First-principles data

At the ωB97M-V/SMD//B3LYP-D4 level, H3PO4 attack on a ZrF3-OZr(OH)3 cluster representing ZrO2 with Zr–O bond rupture in aqueous medium (plus 3 explicit H2O, etchant conc. 1 M, route beginning with attachment of the incoming group to the metal) (remark: this method missed its lab check; the metal has fewer neighbors than in many solids, so may react far more easily than its film; the metal may hold too few waters; ωB97M-V's barriers on metals are below measured ones; forms with a further bridge, which can be much lower, were left out) shows a ΔG‡ at 25 °C (maximum rise in G from the reactants or any prior minimum) of 43.6 kJ/mol and a log10 of the reaction rate per bond in 1/s from the Eyring equation at 25 °C with 1 M etchant of 5.2.
At the r2SCAN level, F replacing O paired with Ta replacing Hf in ordered Hf0.5Zr0.5O2 (Pc) (-2 charge state, polar o-phase, Hf and Zr ordered on alternate (001) planes, O site with O–Hf = 2.13–2.25 Å (×2) and O–Zr = 2.13–2.26 Å (×2)) (remark: such values missed their lab check, which had only other elements) shows a Zr 3d binding energy shift relative to defect-free bulk in the initial-state approximation (single atom 2.8 Å from the defect centre) of -0.21 eV, a Zr 3d binding energy shift relative to defect-free bulk in the initial-state approximation (single atom 3.0 Å from the defect centre) of -0.14 eV, a Zr 3d binding energy shift relative to defect-free bulk in the initial-state approximation (single atom 3.4 Å from the defect centre) of -1.02 eV and a Zr 3d binding energy shift relative to defect-free bulk in the initial-state approximation (single atom 4.4 Å from the defect centre) of -0.87 eV.
At the r2SCAN level, an O atom (bonded to 3 In and 1 Zn; 2.97 Å from the defect) at interstitial H (charge -1; as a hydroxyl; nearest metals Zn at 2.2 Å, Zn at 2.4 Å, Zn at 2.5 Å, In at 2.7 Å and In at 2.7 Å) in a-InZnO (In:Zn = 1:2) (remark: such values missed their lab check; a learned potential made the glass; metals trap two of the electrons, and in HSE06 such forms are almost never as stable as charge +1; includes a lasting rearrangement of the glass) shows an electric quadrupole coupling constant C_Q of the O-17 nucleus of -1.60 MHz and a quadrupole asymmetry parameter η of 0.46.
According to r2SCAN on HSE06 geometries, Cr on Sn's site in rutile SnO2 (P42/mnm) (charge +1, spin 1/2, about D2h symmetry, nucleus: Sn with 6 O at 2.05 to 2.15 Å, 3.69 Å from the atom with the most spin, mean of 4 alike) (remark: the ground state is unsure) has a spin density integrated over the atom's Voronoi cell of 0.001 electrons.
At the LDA on r2SCAN+rVV10 geometries level, a free-standing HfO2 slab (parent phase: polar orthorhombic Pca21, orientation: (111), cation layers: 6) (P ∥ c, 1 OH⁻ (positive face) and 1 H⁺ (negative face) per 45 Å² cell, with 2 Gd in place of Hf and 1 missing O, dopants in the −P face's outermost cation layer) (remark: not checked against measurements; includes a lasting rearrangement of the host) shows a ΔE_sol (host + bixbyite Gd2O3 → doped host + monoclinic HfO2) of -0.602 eV per Gd.
At the harmonic transition-state theory on optB88-vdW//rev-vdW-DF2 level, the reaction Ti(CH3)2Cp2* + H* → Ti(CH3)Cp2* + CH4* on Si-terminated C54-TiSi2(111) precovered with 13.2 H per nm² (A = 1.82 nm²) (remark: the same calculation in rev-vdW-DF2 missed its lab check on clean surfaces' barriers; the surface itself rearranges; the layer rearranges into a lower form than its reference; the layer has a lower arrangement that the search missed; the search may have missed a lower arrangement of the layer; may include a further rebuilding of the surface; only an estimate, as no saddle converged; may be too fast, as any rise to the separated fragments isn't counted) shows a log₁₀(k_1/s⁻¹), forward step, per site with θ = 1 for each adsorbed reactant, T = 200 °C of 0.4, a log₁₀(k_1/s⁻¹), forward step, per site with θ = 1 for each adsorbed reactant, T = 300 °C of 2.6 and a log₁₀(k_1/s⁻¹), forward step, per site with θ = 1 for each adsorbed reactant, T = 400 °C of 4.1.
At the PBEsol level, the band of the bend of OH bonded to two Al and Hf (the lower in wavenumber of 2 such; 2 modes per cell) at the reacting site before the step O-H* + O-Hf(OH)3* → (O)2Hf(OH)2* + H2O (earlier: HfCl4 binds at O-H and loses Cl as HCl, then H2O replaces the grafted group's Cl with OH, releasing HCl (three times)) on hydroxylated (0001) surface of α-Al2O3 at a bridging OH coverage of 15.3 nm⁻² (simulation cell of 1.4 nm²) (remark: not checked against measurements; less sure, as it couples to atoms that were held) shows an IR intensity per cell with the field normal to the surface of 6.4 km/mol.
At the r2SCAN level, Os on Nb's site in NbN (P-6m2) shows a q_Bader(Os) of 0.57 e, a magnetic moment on the Os atom of 0.6 Bohr magnetons, a defect relaxation volume of -1.0 Å^3, a minimum Os-N distance of 2.16 Å and a minimum Os-Nb distance of 2.79 Å.